At the r2SCAN molecular dynamics level, one impact of a neutral 25 eV Ar atom on rearranged form of bare β-Si3N4(0001) (incident along the normal, on a line that passes 1.78 Å from N 0.8 Å below the top and 0.46 Å from Si 1.9 Å below the top, slab at 0 K, at the moment of the greatest force on the projectile) (remark: one trajectory, not a mean) shows a projectile force F_proj of 36.3 eV/Å, an internuclear distance between the projectile and the closest Si atom of 1.58 Å, a depth of the projectile relative to the highest host atom (positive below, negative above) of 0.56 Å and a projectile kinetic energy of 6.58 eV.